{"formula": "adsorbate-free Al (111) facet", "case": "C atom (in C2H5; bonded to 3 H and C) of reacted ZnEt2 (split into C2H5Zn (on Al) and C2H5 (on Al)), adsorbate coverage of 0.91 per nm²", "xc": "r²SCAN+rVV10", "remark": "other products may be lower", "interatomic distance between bonded C and H atoms [angstrom]": 1.09, "C–C bond length [angstrom]": 1.53, "perpendicular height above the outermost heavy atom of the adsorbate-free substrate [angstrom]": 3.4}
{"formula": "step in which adsorbed CH3CH(CH3)NCHCNC(CH3)CH3 and adsorbed O react to give adsorbed CH3CH(CH3)NCHCNC(CH2)CH3 and adsorbed OH on Ni(111)", "xc": "rev-vdW-DF2", "remark": "this method missed its lab check", "E_act vs. separately adsorbed reactants [eV]": 0.83}
{"formula": "the gas-phase dissociative ionization e⁻ + OsOCl3 → OsOCl2⁺ + Cl + 2 e⁻", "xc": "B2GP-PLYP-D3(BJ)//ωB97X-D3(BJ)", "remark": "not checked against measurements", "thermochemical threshold at 0 K [eV]": 11.64}
{"formula": "reaction HiPr-amd* → iPr-amd* + H* on Ni-terminated δ-Ni2Si(100) (axes b < a < c)", "case": "HiPr-amd: N,N'-diisopropylacetamidine, iPr-amd: N,N'-diisopropylacetamidinate", "xc": "harmonic transition-state theory on optB88-vdW//rev-vdW-DF2", "remark": "the same calculation in rev-vdW-DF2 missed its lab check on barriers", "log10(kf/s⁻¹) at 200 °C": 2.5, "log10(kf/s⁻¹) at 300 °C": 4.4, "log10(kf/s⁻¹) at 400 °C": 5.8, "log10(k_rev/s⁻¹) at 300 °C, per site at unit coverages": 2.9, "reactive sticking coefficient at 300 °C (log10)": 0.0}
{"formula": "the reaction CH2NH2* → CH2* + NH2* on Si-terminated hexagonal MoSi2(10-11)", "xc": "rev-vdW-DF2", "C-N separation at the saddle point for the dissociating bond [angstrom]": 2.24, "TS imaginary mode frequency with a frozen slab (absolute value) [cm⁻¹]": 347, "net QTAIM charge on the adsorbate in the transition state [e]": -1.17, "zero-point energy correction to the forward activation energy [eV]": -0.16}
{"formula": "a free-standing (101) film of 8 cation layers cut from polar orthorhombic (Pca21) Hf0.5Zr0.5O2", "case": "polar axis c, Hf and Zr in alternate planes, with 2 × (F⁻ added on the positive face and O replaced by F on the negative face) per 37 Å² cell", "xc": "r²SCAN on r²SCAN+rVV10 geometries", "remark": "not checked against measurements; it may have no barrier to the lower form; only metastable", "vacuum level on the side the polarization points toward minus that on the opposite side [eV]": -1.15}
{"formula": "loss of one Cl atom from adsorbed MoO2Cl2 to the Mo(110) surface, leaving MoO2Cl* and Cl*, at a zinc precoverage of 14.3 atoms per nm²", "case": "simulation cell of 1.12 nm² in the surface plane", "xc": "harmonic transition-state theory on r²SCAN+rVV10//rev-vdW-DF2", "remark": "the same calculation in rev-vdW-DF2 missed its lab check on clean surfaces' barriers; may be too fast, as any rise to the separated fragments isn't counted", "log10(kf/s⁻¹) at 200 °C": 10.9, "log10(kf/s⁻¹) at 300 °C": 11.2, "log10(kf/s⁻¹) at 400 °C": 11.5, "reactive sticking coefficient at 300 °C (log10)": 0.0}
{"formula": "gaseous GaCl2(OCH2CF3)", "case": "name: dichloro(2,2,2-trifluoroethoxo)gallium", "xc": "ωB97M-V//ωB97X-D3(BJ)", "Ga(4s) character of the attached electron's orbital at the anion's equilibrium geometry [%]": 36, "Ga(4p) character of the attached electron's orbital at the anion's equilibrium geometry [%]": 26, "Cl(3p) character of the attached electron's orbital at the anion's equilibrium geometry [%]": 24, "share of the attached electron's orbital in the relaxed anion not accounted for by the isolated atoms' occupied shells [%]": 8, "root-mean-square radius of the excess electron's orbital at the optimized anion geometry [angstrom]": 2.0}